Q: What does r2SCAN meta-GGA give for MnP-type platinum monogermanide (Pnma, orthorhombic)?
A: The net spin moment is 0.00 μB per atom.